DFT results

Calculations on SnS2 in R-3m with r²SCAN+rVV10 yield a rate of change of the band gap with pressure of -165 meV/GPa, a theoretical volume deformation potential of the band gap aV of 4.12 eV, a theoretical change in the smallest direct energy gap per unit volumetric strain of 3.89 eV and a bulk modulus of 25.0 GPa. As measured, SnS2 (P-3m1) has a bulk modulus of 27.9 GPa.
With r²SCAN, we obtain for K-dawsonite (potassium aluminum hydroxycarbonate) a rate of change of the band gap with pressure of 167 meV/GPa, a theoretical volume deformation potential of the band gap aV of -6.91 eV, a theoretical change in the smallest direct energy gap per unit volumetric strain of -6.91 eV and a bulk modulus of 41.3 GPa.